DFT results

rev-vdW-DF2 predicts that Pd₂Se₃S (P2₁, No. 4) (+1.5% biaxial strain in (001), no Poisson relaxation) has a density of states within about 0.4 eV of the Fermi level of 0.288 states/eV per atom and a mean in-plane stress, positive in tension of 2.912 GPa.
DFT (PBE) predicts that C14 HfFe₂ (remark: doubtful) has a density of states within about 0.4 eV of the Fermi level of 0.869 states/eV per atom.
DFT (PBE) gives PdAu₃Sn₂ intermetallic (C2/m, No. 12) (ε_biax = -0.75% in the (001) plane) a density of states within about 0.4 eV of the Fermi level of 0.389 states/eV per atom, an energy relative to the unstrained cell of 0.385 meV/atom and a mean in-plane stress, positive in tension of -0.442 GPa.
DFT (PBEsol) gives Mo₇CrN₈ (molybdenum chromium nitride) (P3m1, No. 156) (+3.6% biaxial strain in (0001), no Poisson relaxation) (remark: doubtful: the average over energy may be far from the value at the Fermi level itself, and can even change the other way) a density of states within about 0.4 eV of the Fermi level of 0.443 states/eV per atom.